Q: What does r2SCAN give for Ga4Pt3Y [P4/mmm]?
A: The nearest neighbours (Pt–Ga) is 2.54 Å and the nearest neighbours (Y–Pt) is 3.17 Å.

Task: estimate the r²SCAN+U result for AgCl6MgV [P-31c].
Answer: nearest neighbours (V–Cl) 2.40 Å, nearest neighbours (Mg–Cl) 2.50 Å and nearest neighbours (Ag–Cl) 2.76 Å

Q: What does r2SCAN give for O6RbVW [P312]?
A: The nearest neighbours (V–O) is 1.87 Å, the nearest neighbours (W–O) is 1.91 Å and the nearest neighbours (Rb–O) is 2.91 Å.

Q: What does r2SCAN give for Ti2CrSi2 [P4/mbm]?
A: The nearest neighbours (Si–Si) is 2.36 Å, the nearest neighbours (Cr–Si) is 2.49 Å and the nearest neighbours (Ti–Si) is 2.51 Å.

Q: What does r2SCAN give for ScGaAl2 [P4/mmm]?
A: The nearest neighbours (Al–Al) is 2.87 Å and the nearest neighbours (Sc–Ga) is 2.87 Å.

Q: What does r2SCAN give for O14Rb2Se2U3 [P-1]?
A: The nearest neighbours (Se–O) is 1.69 Å, the nearest neighbours (U–O) is 1.80 Å and the nearest neighbours (Rb–O) is 2.88 Å.

Task: estimate the r²SCAN+U result for F6RaW [C2/m].
Answer: nearest neighbours (W–F) 1.95 Å and nearest neighbours (Ra–F) 2.81 Å

Q: What does r2SCAN give for CrSe6U2 [P21/c]?
A: The nearest neighbours (Cr–Se) is 2.50 Å and the nearest neighbours (U–Se) is 2.78 Å.

Task: estimate the r²SCAN+rVV10 result for AsK4Na2P [P-6m2].
Answer: nearest neighbours (Na–As) 3.03 Å, nearest neighbours (Na–P) 3.03 Å, nearest neighbours (K–K) 3.35 Å and nearest neighbours (K–P) 3.43 Å

Q: What does r²SCAN+rVV10 give for As2Ba4Se [Fd-3m]?
A: The nearest neighbours (Ba–Se) is 3.22 Å and the nearest neighbours (Ba–As) is 3.26 Å.

Task: estimate the r2SCAN result for CsCuHgF6 [Imma].
Answer: nearest neighbours (Cu–F) 1.88 Å, nearest neighbours (Hg–F) 2.20 Å and nearest neighbours (Cs–F) 3.05 Å

Task: estimate the r²SCAN+rVV10 result for CsKSbTl [Amm2].
Answer: nearest neighbours (Tl–Sb) 2.97 Å, nearest neighbours (K–Sb) 3.72 Å and nearest neighbours (Cs–Tl) 3.79 Å

Task: estimate the r2SCAN result for Hf3Pt5 [P4/mmm].
Answer: nearest neighbours (Hf–Pt) 2.73 Å and nearest neighbours (Pt–Pt) 2.79 Å

Q: What does r²SCAN+rVV10 give for WMoSe2S2 [P-6m2]?
A: The nearest neighbours (Mo–S) is 2.42 Å and the nearest neighbours (W–Se) is 2.52 Å.

Task: estimate the r²SCAN+rVV10 result for BaRuCl6 [C2/c].
Answer: nearest neighbours (Ru–Cl) 2.30 Å and nearest neighbours (Ba–Cl) 3.17 Å

Q: What does r²SCAN+rVV10 give for Bi4Sc5Sn [I4/m]?
A: The nearest neighbours (Sc–Sn) is 2.93 Å and the nearest neighbours (Sc–Bi) is 2.98 Å.

Task: estimate the r²SCAN+U result for AgCl4FeNa [I212121].
Answer: nearest neighbours (Fe–Cl) 2.34 Å, nearest neighbours (Ag–Cl) 2.72 Å and nearest neighbours (Na–Cl) 2.77 Å

Q: What does r2SCAN give for gadolinium titanate [Cmc21]?
A: The nearest neighbours (Ti–O) is 1.74 Å and the nearest neighbours (Gd–O) is 2.29 Å.

Q: What does r2SCAN give for BaGe2IrRu [I-4m2]?
A: The nearest neighbours (Ir–Ge) is 2.44 Å, the nearest neighbours (Ru–Ge) is 2.44 Å and the nearest neighbours (Ba–Ge) is 3.48 Å.

Q: What does r²SCAN+rVV10 give for BrCeH [R-3m]?
A: The nearest neighbours (Ce–H) is 2.36 Å and the nearest neighbours (Ce–Br) is 3.02 Å.

Task: estimate the r2SCAN result for AuPdZr2 [Pmc21].
Answer: nearest neighbours (Zr–Pd) 2.77 Å and nearest neighbours (Pd–Au) 2.84 Å

Task: estimate the r2SCAN result for Eu4MgO12Ti3 [P-1].
Answer: nearest neighbours (Ti–O) 1.91 Å, nearest neighbours (Mg–O) 2.04 Å and nearest neighbours (Eu–O) 2.37 Å

Q: What does r2SCAN give for ScY3Zn8 [R3m]?
A: The nearest neighbours (Zn–Zn) is 2.66 Å, the nearest neighbours (Y–Zn) is 3.07 Å and the nearest neighbours (Sc–Zn) is 3.08 Å.

Task: estimate the r2SCAN result for La7Ru3 [Pnma].
Answer: nearest neighbours (La–Ru) 2.53 Å

Q: What does r2SCAN give for FeKRhSe3 [P-1]?
A: The nearest neighbours (Fe–Se) is 2.39 Å, the nearest neighbours (Rh–Se) is 2.47 Å and the nearest neighbours (K–Se) is 3.27 Å.

Q: What does r2SCAN give for GeMo5V6 [Immm]?
A: The nearest neighbours (V–Mo) is 2.60 Å and the nearest neighbours (V–Ge) is 2.67 Å.

Task: estimate the r2SCAN result for Ba3PbRhO6 [R-3c].
Answer: nearest neighbours (Rh–O) 2.06 Å, nearest neighbours (Pb–O) 2.45 Å and nearest neighbours (Ba–O) 2.76 Å

Q: What does r²SCAN+rVV10 give for NaLi2ScBr6 [C2]?
A: The nearest neighbours (Sc–Br) is 2.65 Å, the nearest neighbours (Li–Br) is 2.72 Å and the nearest neighbours (Na–Br) is 2.89 Å.

Task: estimate the r²SCAN+U+rVV10 result for Br6MnNaPu [P-31c].
Answer: nearest neighbours (Mn–Br) 2.70 Å, nearest neighbours (Pu–Br) 2.87 Å and nearest neighbours (Na–Br) 2.95 Å

Task: estimate the r²SCAN+U result for RbCr(PO4)2 [P-3].
Answer: nearest neighbours (P–O) 1.49 Å, nearest neighbours (Cr–O) 1.87 Å and nearest neighbours (Rb–O) 3.00 Å

Task: estimate the r2SCAN result for Ca2AgZn5 [Cmcm].
Answer: nearest neighbours (Zn–Zn) 2.51 Å, nearest neighbours (Ag–Zn) 2.61 Å and nearest neighbours (Ca–Zn) 3.10 Å

Task: estimate the r2SCAN result for Fe2RuTa [P4mm].
Answer: nearest neighbours (Fe–Fe) 2.53 Å, nearest neighbours (Ta–Fe) 2.64 Å and nearest neighbours (Fe–Ru) 2.65 Å